Simulation summary

a-InGaZnO4 at a low density of 4.75 g/cm³, In atom (neighbours O at 2.05, 2.09, 2.09 and 2.15 Å; H at 1.85 Å; nearest metal Ga at 2.91 Å; 1.85 Å from the defect) at interstitial H (charge 0; as H on metal; nearest metals In at 1.8 Å, Ga at 3.0 Å, Ga at 3.6 Å, Zn at 3.6 Å and Zn at 4.3 Å) by HSE06 on r2SCAN geometries (remark: a learned potential made the glass; the structure isn't a minimum in HSE06; this form is never the stable one in HSE06) -> s-projected atomic spin population (PAW sphere) -0.034 electrons, p spin population ρ_p inside the atom's PAW sphere -0.005 electrons, d-projected spin population within the atomic PAW sphere 0.051 electrons
amorphous In-Ga-Zn oxide (In:Ga:Zn = 2:3:1), O atom (neighbours Ga at 1.84 Å (which has 4 O), Ga at 1.90 Å (5 O), Ga at 2.16 Å (4 O), Ga at 2.25 Å (5 O); 2.34 Å from the defect) at an O vacancy (charge +1; the missing O was bonded to 1 In, 2 Ga and 1 Zn; nearest metals Ga at 1.8 Å, Ga at 2.3 Å, In at 2.3 Å, Zn at 2.8 Å and Ga at 3.4 Å) by HSE06 on r2SCAN geometries (remark: a learned potential made the glass; this form is never the stable one in HSE06) -> s-projected atomic spin population (PAW sphere) 0.006 electrons, p spin population ρ_p inside the atom's PAW sphere 0.042 electrons
amorphous GaZnO_x (Ga/Zn = 1/2), O atom (neighbours Ga at 1.81 Å (which has 3 O), Zn at 1.99 Å (5 O), Zn at 2.03 Å (3 O), Zn at 2.11 Å (4 O); 2.68 Å from the defect) at an O vacancy holding one H (charge 0; as H on metal; the missing O was bonded to 2 Ga and 1 Zn; nearest metals Zn at 1.6 Å, Ga at 1.8 Å, Zn at 3.0 Å, Ga at 3.0 Å and Zn at 3.4 Å) by r2SCAN meta-GGA (remark: a learned potential made the glass; this form is never the stable one in HSE06) -> s-projected atomic spin population (PAW sphere) 0.004 electrons, p spin population ρ_p inside the atom's PAW sphere 0.074 electrons
amorphous phase of In-Ga-Zn-O with 4:1:1 cation stoichiometry, In atom (neighbours O at 2.07, 2.08, 2.10, 2.18, 2.29 and 2.54 Å; nearest metal Zn at 3.06 Å; 4.94 Å from the defect) at an O vacancy (charge +1; the missing O was bonded to 1 In, 1 Ga and 2 Zn; nearest metals Ga at 1.8 Å, In at 2.3 Å, Zn at 2.3 Å, Zn at 2.5 Å and Zn at 3.4 Å) by r2SCAN meta-GGA (remark: a learned potential made the glass; it may ionize in a larger cell; this form is never the stable one in HSE06) -> s-projected atomic spin population (PAW sphere) 0.005 electrons, p spin population ρ_p inside the atom's PAW sphere 0.004 electrons, d-projected spin population within the atomic PAW sphere 0.001 electrons
Ga2O3 in the amorphous phase, Ga atom (neighbours O at 1.88, 1.91 and 1.97 Å; nearest metal Ga at 2.81 Å; 1.73 Å from the defect) with the most spin in its sphere at an O vacancy (charge +1; the missing O was bonded to 3 Ga; nearest metals Ga at 1.7 Å, Ga at 2.3 Å, Ga at 3.1 Å, Ga at 3.3 Å and Ga at 3.6 Å) by r2SCAN meta-GGA (remark: a learned potential made the glass; this form is never the stable one in HSE06) -> s-projected atomic spin population (PAW sphere) 0.210 electrons, p spin population ρ_p inside the atom's PAW sphere 0.143 electrons, d-projected spin population within the atomic PAW sphere -0.004 electrons
amorphous phase of In-Ga-Zn-O with 1:1:4 cation stoichiometry, O atom (neighbours Zn at 1.93 Å (which has 4 O), Zn at 1.95 Å (4 O), Zn at 1.95 Å (4 O), Zn at 2.31 Å (5 O); 2.36 Å from the defect) with the most spin in its sphere at interstitial H (charge 0; as H on metal; nearest metals Zn at 1.8 Å, Zn at 2.0 Å, In at 2.4 Å, Zn at 2.6 Å and In at 3.0 Å) by LAK on r2SCAN geometries (remark: a learned potential made the glass; the structure isn't a minimum in HSE06; this form is never the stable one in HSE06) -> s-projected atomic spin population (PAW sphere) 0.005 electrons, p spin population ρ_p inside the atom's PAW sphere 0.205 electrons
amorphous GaZnO_x (Ga/Zn = 5/1), O atom (neighbours Ga at 1.83 Å (which has 3 O), Ga at 1.89 Å (5 O), Zn at 1.92 Å (4 O); 3.25 Å from the defect) at an O vacancy holding one H (charge 0; as H on metal; the missing O was bonded to 3 Ga; nearest metals Ga at 1.6 Å, Ga at 1.8 Å, Ga at 2.0 Å, Ga at 3.5 Å and Ga at 3.5 Å) by r2SCAN meta-GGA (remark: a learned potential made the glass; the structure isn't a minimum in HSE06; this form is never the stable one in HSE06) -> s-projected atomic spin population (PAW sphere) 0.002 electrons, p spin population ρ_p inside the atom's PAW sphere 0.051 electrons
amorphous phase of In-Ga-Zn-O with 1:2:1 cation stoichiometry, In atom (neighbours O at 2.05, 2.10, 2.13, 2.16, 2.28 and 2.51 Å; nearest metal Ga at 2.81 Å; 4.12 Å from the defect) at interstitial H (charge 0; as unbonded H; nearest metals Zn at 2.3 Å, Ga at 2.5 Å, Zn at 2.7 Å, Ga at 2.7 Å and In at 2.7 Å) by r2SCAN meta-GGA (remark: a learned potential made the glass; this form is never the stable one in HSE06) -> s-projected atomic spin population (PAW sphere) 0.005 electrons, p spin population ρ_p inside the atom's PAW sphere 0.007 electrons, d-projected spin population within the atomic PAW sphere 0.002 electrons
amorphous In-Ga-Zn oxide (In:Ga:Zn = 1:3:6), Ga atom (neighbours O at 1.82, 1.83, 1.90 and 1.91 Å; nearest metal Zn at 2.70 Å; 5.14 Å from the defect) at an O vacancy (charge +1; the missing O was bonded to 1 In and 2 Zn; nearest metals In at 2.0 Å, Zn at 2.5 Å, Zn at 2.9 Å, Zn at 2.9 Å and Zn at 3.0 Å) by LAK on r2SCAN geometries (remark: a learned potential made the glass; it may ionize in a larger cell; this form is never the stable one in HSE06) -> s-projected atomic spin population (PAW sphere) 0.003 electrons, p spin population ρ_p inside the atom's PAW sphere 0.003 electrons, d-projected spin population within the atomic PAW sphere 0.001 electrons
amorphous GaZnO_x (Ga/Zn = 2/1), Ga atom (neighbours O at 1.83, 1.83, 1.84 and 1.88 Å; nearest metal Zn at 2.84 Å; 1.45 Å from the defect) at an O vacancy (charge +1; the missing O was bonded to 3 Ga; nearest metals Ga at 1.5 Å, Ga at 2.2 Å, Ga at 2.6 Å, Zn at 3.3 Å and Ga at 3.3 Å) by HSE06 on r2SCAN geometries (remark: a learned potential made the glass; this form is never the stable one in HSE06) -> s-projected atomic spin population (PAW sphere) 0.002 electrons, p spin population ρ_p inside the atom's PAW sphere 0.005 electrons, d-projected spin population within the atomic PAW sphere 0.002 electrons
amorphous InGaO_x (In/Ga = 3/1), In atom (neighbours O at 2.03, 2.09, 2.10, 2.15 and 2.24 Å; nearest metal In at 3.21 Å; 5.12 Å from the defect) at an O vacancy (charge +1; the missing O was bonded to 4 In; nearest metals In at 2.0 Å, In at 2.3 Å, In at 2.6 Å, In at 3.4 Å and In at 3.9 Å) by HSE06 on r2SCAN geometries (remark: a learned potential made the glass; it may ionize in a larger cell; this form is never the stable one in HSE06) -> s-projected atomic spin population (PAW sphere) 0.004 electrons, p spin population ρ_p inside the atom's PAW sphere 0.002 electrons, d-projected spin population within the atomic PAW sphere 0.001 electrons
amorphous GaZnO_x (Ga/Zn = 1/1), Zn atom (neighbours O at 1.90, 1.94, 2.02 and 2.15 Å; nearest metal Ga at 3.05 Å; 6.2 Å from the defect) at an O vacancy holding one H (charge 0; as H on metal; the missing O was bonded to 1 Ga and 3 Zn; nearest metals Zn at 1.7 Å, Zn at 2.0 Å, Ga at 2.2 Å, Zn at 2.3 Å and Ga at 3.3 Å) by r2SCAN meta-GGA (remark: a learned potential made the glass; this form is never the stable one in HSE06) -> s-projected atomic spin population (PAW sphere) 0.005 electrons, p spin population ρ_p inside the atom's PAW sphere 0.003 electrons, d-projected spin population within the atomic PAW sphere 0.002 electrons